Calculated properties

With ωB97M-V/SMD//B3LYP-D4 with no outer waters, we obtain for the aqueous conversion of [Sr(C4H5O6)(H2O)7]⁺ (dodecahedral, singlet, ligand bound by 1 carboxyl O, protonated at alcohol O ×2 and carboxyl O) to [Sr(C4H5O6)(H2O)5]⁺ (dodecahedral, singlet, ligand bound by 2 alcohol OH and 1 carboxyl O, protonated at carboxyl O and coordinated alcohol O ×2) (balanced by liquid water; ligand, in any protonation state: L-tartrate) (remark: not checked against measurements) a ΔG⦵ at 25 °C of 3.1 kJ/mol.
With LC-ωPBE-D3(BJ)/SMD//B3LYP-D4 with no outer waters, we obtain for the aqueous conversion of [Ge(C2H2O3)(OH)4]²⁻ (octahedral, singlet, ligand bound by 1 alcohol O and 1 carboxyl O) to [Ge(C2H2O3)(OH)4]²⁻ (trigonal bipyramidal, singlet, ligand bound by 1 alcohol O) (ligand, in any protonation state: glycolate) (remark: not checked against measurements) a ΔG⦵ at 25 °C of 12.1 kJ/mol.
With PBE0-D3(BJ)/SMD//B3LYP-D4 with no outer waters, we obtain for the aqueous conversion of [As(C4H2O6)(OH)3]²⁻ (octahedral, singlet, ligand bound by 2 alcohol O and 1 carboxyl O) to [As(C4H3O6)(OH)4]²⁻ (octahedral, singlet, ligand bound by 1 alcohol O and 1 carboxyl O, protonated at alcohol O) (balanced by liquid water; ligand, in any protonation state: L-tartrate) (remark: not checked against measurements) a ΔG⦵ at 25 °C of 2.3 kJ/mol.
With r2SCAN-D4/SMD//B3LYP-D4 with no outer waters, we obtain for the aqueous conversion of [Ce(C6H4NO2)(H2O)7]²⁺ (capped square antiprismatic, doublet, ligand bound by 1 carboxyl O and 1 ring N) to [Ce(C6H4NO2)(H2O)5]²⁺ (pentagonal bipyramidal, doublet, ligand bound by 1 carboxyl O and 1 ring N) (balanced by liquid water; ligand, in any protonation state: picolinate) (remark: not checked against measurements; Ce's f orbital was held fixed, which can move it by several kJ/mol) a ΔG⦵ at 25 °C of 9.3 kJ/mol.
With PBE0-D3(BJ)/SMD//B3LYP-D4 with no outer waters, we obtain for the aqueous conversion of C4H5O5⁻ (singlet, protonated at alcohol O and carboxyl O) to C4H5O5⁻ (singlet, closed by a hydrogen bond from an acidic OH to another of its oxygens, protonated at alcohol O and carboxyl O) (ligand, in any protonation state: L-malate) (remark: not checked against measurements) a ΔG⦵ at 25 °C of -19.9 kJ/mol.
Calculations on the aqueous conversion of [Hg(SO4)(OH)(H2O)2]⁻ (distorted seesaw, singlet, ligand bound by 1 sulfuryl O) to [Hg(SO4)(OH)(H2O)]⁻ (T-shaped, singlet, ligand bound by 1 sulfuryl O) (balanced by liquid water; ligand, in any protonation state: sulfate) with ωB97M-V/SMD//B3LYP-D4 with no outer waters (remark: not checked against measurements) yield a ΔG⦵ at 25 °C of -3.5 kJ/mol.
Calculations on the aqueous conversion of [Cu(C6H12NO4)(H2O)2]⁺ (distorted octahedral, doublet, ligand bound by 2 alcohol OH, 1 amine N and 1 carboxyl O, protonated at coordinated alcohol O ×2) to [Cu(C6H12NO4)(H2O)3]⁺ (octahedral, doublet, ligand bound by 1 alcohol OH, 1 amine N and 1 carboxyl O, protonated at alcohol O and coordinated alcohol O) (balanced by liquid water; ligand, in any protonation state: bicinate) with LC-ωPBE-D3(BJ)/SMD//B3LYP-D4 with no outer waters (remark: not checked against measurements) yield a ΔG⦵ at 25 °C of 23.5 kJ/mol.
With PBE0-D3(BJ)/SMD//B3LYP-D4 with no outer waters, we obtain for the aqueous conversion of [TaO(C2H4NO2)(OH)4]²⁻ (distorted octahedral, singlet, ligand bound by 1 amine N) to [TaO2(C2H4NO2)(OH)2]²⁻ (octahedral, singlet, ligand bound by 1 amine N and 1 carboxyl O) (balanced by liquid water; ligand, in any protonation state: glycinate) (remark: not checked against measurements) a ΔG⦵ at 25 °C of 2.6 kJ/mol.
Calculations on the aqueous conversion of [Hf(C6H5O7)(H2O)5]⁺ (square antiprismatic, singlet, ligand bound by 1 alcohol O and 2 carboxyl O, protonated at carboxyl O) to [Hf(C6H5O7)(H2O)4]⁺ (capped trigonal prismatic, singlet, ligand bound by 1 alcohol O and 2 carboxyl O, protonated at carboxyl O) (balanced by liquid water; ligand, in any protonation state: citrate) with PBE0-D3(BJ)/SMD//B3LYP-D4 with no outer waters (remark: not checked against measurements) yield a ΔG⦵ at 25 °C of -2.0 kJ/mol.
With PBE0-D3(BJ)/SMD//B3LYP-D4 with no outer waters, we obtain for the aqueous conversion of [Co(C2H3N3)2(H2O)4]³⁺ (octahedral, singlet, ligand bound by 2 ring N, protonated at ring N ×2) to [Co(C2H3N3)(C2H4N3)(OH)(H2O)3]³⁺ (octahedral, quintet, ligand bound by 2 ring N, protonated at ring N ×3) (balanced by liquid water; ligand, in any protonation state: 1,2,4-triazole) (remark: not checked against measurements) a ΔG⦵ at 25 °C of 32.0 kJ/mol.
With LC-ωPBE-D3(BJ)/SMD//B3LYP-D4 with no outer waters, we obtain for the aqueous conversion of [Ce(C2O4)2(OH)(H2O)2]²⁻ (distorted capped trigonal prismatic, doublet, ligand bound by 4 carboxyl O) to [Ce(C2O4)2(OH)]²⁻ (trigonal bipyramidal, doublet, ligand bound by 4 carboxyl O) (balanced by liquid water; ligand, in any protonation state: oxalate) (remark: not checked against measurements) a ΔG⦵ at 25 °C of -11.9 kJ/mol.
With ωB97M-V/SMD//B3LYP-D4 with no outer waters, we obtain for the aqueous conversion of [Zr(HPO4)(OH)(H2O)4]⁺ (pentagonal bipyramidal, singlet, ligand bound by 2 phosphoryl O, protonated at phosphoryl O) to [Zr(H2PO4)(OH)2(H2O)3]⁺ (octahedral, singlet, ligand bound by 1 phosphoryl O, protonated at phosphoryl O ×2) (balanced by liquid water; ligand, in any protonation state: phosphate) (remark: not checked against measurements) a ΔG⦵ at 25 °C of 13.2 kJ/mol.
With ωB97M-V/SMD//B3LYP-D4 with 12 explicit outer waters and a learned potential's vibrations, we obtain for the aqueous conversion of [Mn(C2H7O7P2)(H2O)4]⁺ (octahedral, sextet, ligand bound by 2 phosphoryl O, protonated at alcohol O and phosphoryl O ×3) to [Mn(C2H7O7P2)(H2O)5]⁺ (octahedral, sextet, ligand bound by 1 phosphoryl O, protonated at alcohol O and phosphoryl O ×3) (balanced by liquid water; ligand, in any protonation state: 1-hydroxyethane-1,1-diphosphonate) (remark: not checked against measurements; unsure by about 10 kJ/mol; a species often fell apart among outer waters) a ΔG⦵ at 25 °C of 2.0 kJ/mol.
With PBE0-D3(BJ)/SMD//B3LYP-D4 with no outer waters, we obtain for the aqueous conversion of [HfCl3(H2O)4]⁺ (pentagonal bipyramidal, singlet) to [HfCl3(H2O)5]⁺ (dodecahedral, singlet) (balanced by liquid water) (remark: not checked against measurements) a ΔG⦵ at 25 °C of 21.1 kJ/mol.
Calculations on the aqueous conversion of [Cu(C6H5N3)2(H2O)]⁺ (T-shaped, singlet, ligand bound by 2 ring N, protonated at ring N ×2) to [Cu(C6H5N3)2]⁺ (linear, singlet, ligand bound by 2 ring N, protonated at ring N ×2) (balanced by liquid water; ligand, in any protonation state: benzotriazole) with r2SCAN-D4/SMD//B3LYP-D4 with no outer waters (remark: not checked against measurements) yield a ΔG⦵ at 25 °C of -1.1 kJ/mol.
With PBE0-D3(BJ)/SMD//B3LYP-D4 with no outer waters, we obtain for the aqueous conversion of [Pb(CH2N5)2(H2O)3] (roughly square pyramidal, singlet, ligand bound by 2 ring N) to [Pb(CH2N5)(CH3N5)(OH)] (trigonal pyramidal, singlet, ligand bound by 2 ring N, protonated at ring N) (balanced by liquid water; ligand, in any protonation state: 5-aminotetrazolate) (remark: not checked against measurements) a ΔG⦵ at 25 °C of -4.1 kJ/mol.